| Compound | Space group | Case | Method | Volume per atom [Å³ per atom] |
|---|---|---|---|---|
| PbSnSeTe | Pmn2_1, No. 31 | at 3 gigapascals | rev-vdW-DF2 | 28.6 |
| Li6In5Sn | P3m1 | - | PBE | 21.2 |